Simulation summary

RPBE run on Pt [Fm-3m], Ag on Pt's site next to a vacancy of Pt, in the lowest form on its migration path (remark: a rival form or path lies close; the same calculation in PBEsol missed its lab check) finished: lowest principal value of the elastic dipole (positive if it expands the crystal) = -7.8 eV, middle principal value of the elastic dipole (positive if it expands the crystal) = -6.8 eV, highest principal value of the elastic dipole (positive if it expands the crystal) = -6.4 eV
LAK on r2SCAN geometries run on amorphous In-Zn oxide (In:Zn = 5:1), O atom (bonded to 4 In; 3.67 Å from the defect) at interstitial H (charge -1; as a hydroxyl; nearest metals In at 2.4 Å, In at 2.7 Å, In at 2.8 Å, In at 2.8 Å and Zn at 3.2 Å) (remark: such values missed their lab check; a learned potential made the glass; it may ionize in a larger cell; metals trap two of the electrons, and in HSE06 such forms are almost never as stable as charge +1; includes a lasting rearrangement of the glass) finished: quadrupole coupling C_Q of ¹⁷O = 3.73 MHz
r2SCAN ΔSCF on r2SCAN+rVV10 geometries run on beta-Si3N4 (0001) (clean surface), C atom (in C5MoO5; bonded to O and Mo, and to N of the surface; C-O 1.27 Å, C-Mo 2.06 Å, C-surface N 1.44 Å) of reacted Mo(CO)6 (split into C5MoO5 (on N and Si) and CO (on N and Si)), coverage 0.67 per nm² (remark: not checked against measurements; the surface is metastable, as it has a lower form; other products may be lower) finished: initial-state part of the C 1s shift (relative to C bonded to O and Mo in gaseous hexacarbonylmolybdenum) = 1.25 eV
a mean-field microkinetic model on r2SCAN+rVV10//rev-vdW-DF2 (worse than guessing on published processes) run on thermal ALD of ZrAl3 on Al-terminated D023-ZrAl3(110) from ZrCpCl3, then Al(CH3)2Cl, then H2, doses: 10 Pa for 2 s then 100 Pa for 10 s then 100 Pa for 10 s, with 5 s purges (remark: this model missed its lab check; the model has no sink for the precursor's carbon, so any that stays limits growth; no growth of ZrAl3, with solid C favoured; that may be false, as this functional puts deposition too far uphill) finished: net Al growth per cycle (200 °C) = 0.00 atoms/nm², net Zr growth per cycle (200 °C) = 0.00 atoms/nm²
DFT-r2SCAN run on a-InZnO (In:Zn = 1:1), O atom (bonded to 1 In and 3 Zn; 2.73 Å from the defect) at an O vacancy (charge +2; the missing O was bonded to 2 In and 2 Zn; nearest metals Zn at 2.4 Å, In at 2.5 Å, Zn at 2.7 Å, In at 2.8 Å and Zn at 2.9 Å) (remark: such values missed their lab check; a learned potential made the glass) finished: quadrupole coupling C_Q of ¹⁷O = -2.44 MHz, field-gradient asymmetry η = 0.70
ωB97M-V/SMD//B3LYP-D4 run on aqueous cleavage of the Ti-N bond of Ti(OH)3-NHTi(OH)3 (a cluster model of the oxidised surface of a nitride of Ti) by two HF, 3 further explicit waters, etchant at 1 mol/L, its parts already together, a path on which the metal first binds the new group (remark: this method missed its lab check; includes the metal's uptake of water; the metal may hold too few waters; forms with a further bridge, which can be much lower, were left out) finished: Gibbs energy of the reactant complex relative to the separated reactants (25 °C) = -58.5 kJ/mol, Gibbs energy of the second transition state relative to the separated reactants (Ti-F forms, 25 °C) = -66.8 kJ/mol, Gibbs energy of the second intermediate relative to the separated reactants (with the bond whole and a new group other than water on the metal, 25 °C) = -114.1 kJ/mol, Gibbs energy of the third transition state relative to the separated reactants (Ti-N breaks, 25 °C) = -80.5 kJ/mol
binary-encounter-Bethe (BEB) theory on G0W0 levels//ωB97X-D3(BJ) run on gaseous PCl2(NHtBu), name: (tert-butylamino)dichlorophosphine (remark: not checked against measurements) finished: electron energy at the peak of the ionization cross section = 71 eV
PBEsol on r2SCAN+rVV10 geometries run on substrate-free HfO2 film 6 cation layers thick, cut parallel to the (111) plane of the monoclinic P21/c crystal, bare, doped with 2 Gd for Hf and 1 O vacancy per 49 Å² cell, dopants in the second cation layer (remark: not checked against measurements) finished: solution energy (taking up bixbyite Gd2O3 and giving off monoclinic HfO2) = 0.115 eV per Gd, change on doping in the vacuum-level step (face near the dopants minus far face) = -0.75 eV
r2SCAN+rVV10 run on wurtzite AlN with Zn on 16.7% of the cation sites and Ge on 16.7% of the cation sites, stress-free, one quasi-random Al32Zn8Ge8N48 cell, uniform polarization reversal through the layered hexagonal structure (remark: not checked against measurements) finished: switching barrier = 334.7 meV per formula unit, energy of the reversed state relative to the start, with the dopants left in place = -3.2 meV per formula unit, spontaneous polarization (half the charge switched along c) = 136.1 μC/cm²
DFT-HSE06 run on monoclinic zirconia [P21/c], defect pair of Ge substituting for Zr and Si substituting for Zr (GeZr–SiZr), in its lowest form at each charge (remark: not checked against measurements) finished: change in formation energy at a hydrostatic volume change of -1.5% (charge 0) = -55 meV, change in formation energy at a hydrostatic volume change of +1.5% (charge 0) = 56 meV, change in formation energy at -2% biaxial strain in the (001) plane (charge 0) = -592 meV, change in formation energy at +2% biaxial strain in the (001) plane (charge 0) = 270 meV, change in formation energy at -1% strain under uniaxial stress along [100] (charge 0) = 0 meV, change in formation energy at +1% strain under uniaxial stress along [100] (charge 0) = -4 meV
r2SCAN+rVV10 run on tetragonal (P42/nmc) Hf0.5Zr0.5O2, clamped to the polar phase's (101) plane at +2% biaxial strain, in its own lowest orientation, one quasi-random Hf16Zr16O64 cell (remark: the tetragonal cell is distorted, and is tetragonal only on average) finished: mean in-plane stress (positive if tensile) = 2.0 GPa
HSE06 on r2SCAN geometries run on amorphous In-Ga-Zn oxide (In:Ga:Zn = 3:2:1), In atom (bonded to 5 O; to 6 O without the defect; 2.14 Å from the defect) at an O vacancy (charge 0; the missing O was bonded to 3 In and 1 Ga; nearest metals In at 1.9 Å, In at 2.1 Å, In at 2.4 Å, Ga at 2.4 Å and Ga at 3.7 Å) (remark: such values missed their lab check, which had only other elements; a learned potential made the glass; it may ionize in a larger cell) finished: quadrupole coupling C_Q of ¹¹⁵In = 234 MHz
HSE06 on r2SCAN geometries run on amorphous oxide with a metal composition of In:Ga:Zn = 2:3:1, O atom (bonded to 2 In and 2 Zn; 3.32 Å from the defect) at an O vacancy holding one H (charge +1; as H on metal; the missing O was bonded to 1 In, 1 Ga and 2 Zn; nearest metals Zn at 1.9 Å, Zn at 2.0 Å, Ga at 2.1 Å, In at 2.4 Å and In at 3.3 Å) (remark: such values missed their lab check; a learned potential made the glass) finished: quadrupole coupling C_Q of ¹⁷O = -1.85 MHz
DFT-PBEsol run on Mg diffusion along the Σ3 (111)[1-10] symmetric tilt grain boundary in fcc Cu (remark: the same calculation in r2SCAN missed its lab check) finished: energy of the substitutional Mg above the most stable state of Mg there = 0.00 eV, energy of the pair of substitutional Mg and a vacancy on Cu sites above the most stable state of Mg there = 1.08 eV
PBE0-D3(BJ)/SMD//B3LYP-D4 run on Zn–O scission by OH⁻(aq) in a cluster model of In, Ga, Zn or Sn oxide such as IGZO or ITO (Zn(OH)(H2O)2–OSn(OH)3), 3 further explicit waters, etchant at 1 mol/L, hydrolysis (remark: this method missed its lab check; includes the metal's uptake of water; the metal may hold too few waters; forms with a further bridge, which can be much lower, were left out) finished: Gibbs energy of the transition state relative to the separated reactants (Zn-O forms and Zn-O breaks, 25 °C) = -67.9 kJ/mol, Gibbs energy of the product complex relative to the separated reactants (25 °C) = -98.9 kJ/mol
r2SCAN+rVV10 run on wurtzite AlN(0001) thin-film capacitor with its top and bottom Pt(111) electrodes shorted together, 8 cation planes thick, fcc Pt strained to fit the film, abrupt single-domain model, with 1/3 N removed for each outermost cation at its top interface, polarized away from the top interface (remark: not checked against measurements; an electrode reconstructed; an electrode reconstructed in the reference capacitor) finished: shift of the top interface's electron barrier from the stoichiometric interface's = -0.58 eV